Computed values

DFT-HSE06 predicts that Ga$_2$AlBP$_3$Sb (space group P3m1) ((1,1) superlattice) (remark: doubtful: it includes the strain energy of another functional's geometry) has a formation energy per atom of -0.12 eV/atom.

DFT-HSE06 gives TiGeO$_4$ (space group P2$_1$) ((2,2) superlattice) a computed E$_g$ of 5.68 eV.

SCAN+rVV10 gives TiCu$_2$ (space group P6/mmm) (remark: doubtful: the cell isn't fully relaxed) a formation energy per atom of -0.15 eV/atom.

DFT (LDA) predicts that Ag$_3$In (space group I4/mmm) has a computed E$_g$ of 0.00 eV.